Crystal; System; Theory; Remark; Mean length of the stretching bonds [Å]; Cartesian force constant between the bond's two atoms (along the bond) [eV/Å²]; Share of the named motion in the band [%]
amorphous SiO2 with 4.1 OH/nm²; "band of the symmetric C-H stretch of CH3 bonded to C (mixed with the symmetric C-H stretch of CH2 bonded to two C; one mode per cell) at the reacting site before the step O-H* + O-Si(nPr)Cl2* → (O)2Si(nPr)Cl* + HCl (earlier: Si(nPr)Cl3 binds at O-H and loses Cl as HCl), in-plane cell area of 1.5 nm²"; r2SCAN+rVV10; one small patch, and a learned potential made the glass; 1.093; 29.8; 74